First-principles data

1. rhombohedral ordered In₀.₈Ga₀.₂P [R3m, rhombohedral]: GFN1-xTB (tight binding) shear modulus (Hill average) 27.71 GPa, Young's modulus (Hill average) 73.32 GPa, elastic constant C11 108.3 GPa, elastic constant C12 49.57 GPa, elastic constant C13 45.88 GPa, elastic constant C33 123.3 GPa
2. Y2C2IBr [Cm]: PBE+D3(BJ) mean spacing of the layers 10.10 Å
3. rock-salt ScS (110), 7.3 Å film: GGA-PBEsol surface energy 1.1 J/m2
4. trigonal CrMoCN [P3m1, trigonal]: SevenNet-l3i5 (machine-learned potential) energy of formation -0.2 eV/atom